First-principles data

Q: What does HSE06 hybrid DFT give for Cd(Ga)-Sc(Ga) in GaN (0 charge state, S = 1/2, symmetry close to Cs)?
A: The N↑ − N↓ summed over all Cd atoms is 0.04 electrons, the N↑ − N↓ summed over all Ga atoms is -0.03 electrons, the N↑ − N↓ summed over all N atoms is 0.98 electrons and the N↑ − N↓ summed over all Sc atoms is 0.01 electrons.